First-principles data

| compound | symmetry | method | formation energy per atom [eV/atom] | expt. |
|---|---|---|---|---|
| Y2Ga3Al3 | Pmmm | LDA | -0.54 | - |
| Sc3HfNb2P6 | C2/m | PBEsol | -1.27 | - |
| wurtzite gallium antimonide | - | PBEsol | -0.11 | GaSb (zincblende, F-43m): formation enthalpy = -44 kJ/mol, or -0.228 eV/atom (298 K) |
| Hg2Ge2N3As | C2 | LDA | 0.05 | - |
| SnGeSTe | Cm | PBEsol | -0.26 | - |
| SbInO3 | R3c | PBEsol | -1.42 | - |
| Ti4PtAg | Cmmm | r2SCAN+rVV10 | -0.38 | - |
| Ga2PAs | Pmn21 | r2SCAN | -0.49 | - |
| Ti2GeO6 | P-31m | MACE-MPA-0 (machine-learned potential) | -2.59 | - |
| Ca5As7P | Cm | PET-OMAD-S+D3(BJ) (machine-learned potential) | -0.87 | - |
| MgLa2GaN | P4/mmm | AM05 | -0.79 | - |
| Mg2SiGeO6 | C2/m | PBEsol | -2.39 | - |